With r2SCAN+rVV10, we obtain for amorphous Hf53Y47 oxynitride with 22% N (remark: a learned potential made the glass) a mass per unit volume of 7.55 g/cc.
With a learned potential, we obtain for amorphous 37Al2O3·31.5SiO2·31.5SrO a mass per unit volume of 3.122 g/cc, a number density (ρN) of 72.097 atoms/nm³ and a coordination number averaged over all cations of 4.780.
With a learned potential, we obtain for a-Ge14Si18Se68 a mass per unit volume of 3.388 g/cc, a number density (ρN) of 29.603 atoms/nm³ and an average coordination number Z of 2.636.
With r2SCAN+rVV10, we obtain for a-Ge43Te21Se36 (remark: a learned potential made the glass) a mass per unit volume of 4.92 g/cc.
With r2SCAN+rVV10, we obtain for amorphous Si55La26Zr19 oxynitride with 35% N (remark: a learned potential made the glass) a mass per unit volume of 4.37 g/cc.
Calculations on a-Si40Te60 with r2SCAN+rVV10 (remark: a learned potential made the glass) yield a mass per unit volume of 4.27 g/cc.
Calculations on a-Si0.35Al0.23Sc0.23Y0.19O1.505N0.113 with a learned potential yield a mass per unit volume of 3.437 g/cc, a number density (ρN) of 78.607 atoms/nm³ and a coordination number averaged over all cations of 5.007.
Calculations on amorphous 60.8ZrO2·26.6Ta2O5·12.7HfO2 with r2SCAN+rVV10 (remark: a learned potential made the glass) yield a mass per unit volume of 7.15 g/cc.
Calculations on amorphous 71SnO2·29ZrO2 with r2SCAN+rVV10 (remark: a learned potential made the glass) yield a mass per unit volume of 6.19 g/cc.
Calculations on a-Sb34Te66 with r2SCAN+rVV10 (remark: a learned potential made the glass) yield a density (d) of 5.916 g/cc, a Young's modulus E of 22.355 GPa, an average atomic coordination of 2.583, a bond length averaged over all bonds of 2.900 Å and an energy of formation ΔEf of 0.009 eV/atom.
Calculations on amorphous 10SiO2·90TeO2 with r2SCAN+rVV10 (remark: a learned potential made the glass) yield a mass per unit volume of 5.38 g/cc.
Calculations on amorphous 94SiO2·6SrO with a learned potential yield a mass per unit volume of 2.344 g/cc, a number density (ρN) of 66.211 atoms/nm³ and a coordination number averaged over all cations of 4.151.